Calculated properties

Calculations on LaTaN₂Se (#99) with PBEsol yield a bulk modulus of 113 GPa.
With PET-OMat-S (machine-learned potential), we obtain for LaRuGeN (#129) a bulk modulus of 131 GPa.
Calculations on Sr₄Pd₄SbAs₃ (#44) with PBEsol yield a bulk modulus of 69 GPa.
Calculations on Y2HfN3 (P-3m1) with PET-OMAD-S (machine-learned potential) yield a bulk modulus of 198 GPa.
With PBEsol, we obtain for MgCo₂P₂ (#139) a bulk modulus of 167 GPa.
With SevenNet-0 (machine-learned potential), we obtain for Ir₂Co₅NiGe₄ (#42) (remark: doubtful: the cell is unstable against strain in DFT) a bulk modulus of 160 GPa.
With EAM (force field), we obtain for CoNiCu (#99) a bulk modulus of 158 GPa.
Calculations on Ge₃C (#164) with PET-OMat-S (machine-learned potential) yield a bulk modulus of 69 GPa.
Calculations on GaAl₂B₂N₅ (#44) with PET-OMAD-S (machine-learned potential) yield a bulk modulus of 246 GPa.
Calculations on LaPd₂Cd (#166) with PBEsol yield a bulk modulus of 80 GPa.
With PBEsol, we obtain for Sr₂CuZnN (#123) a bulk modulus of 58 GPa.
With PET-MAD-S 1.6 (machine-learned potential), we obtain for TiTaNb₂Mo₄ (#166) a bulk modulus of 153 GPa.
Calculations on LiBaBi (P4/nmm) with SevenNet-l3i5 (machine-learned potential) yield a bulk modulus of 28 GPa.
Calculations on ScPd₄InGa₂ (#123) with HSE06 yield a bulk modulus of 138 GPa.
Calculations on Pd₃Sn₂S₂ (#166) with PET-OMat-S (machine-learned potential) yield a bulk modulus of 67 GPa.
Calculations on Pd₂CuIn (#123) with PBEsol yield a bulk modulus of 163 GPa.